Q: What does PBEsol give for rhombohedral Mn4Ti2VW (space group R-3m)?
A: The formation energy is -0.30 eV atom⁻¹.

Task: estimate the PBE result for Li2NdMn3 (space group P6/mmm).
Answer: formation energy 0.29 eV atom⁻¹

Q: What does PBE give for rhombohedral Pb2S6SeZn5 (space group R3m)?
A: The calculated minimum direct band gap is 1.095 eV.

Task: estimate the r2SCAN result for monoclinic Bi5FeO15Ti3 (space group Cm).
Answer: net magnetic moment μ 0.21 μB/atom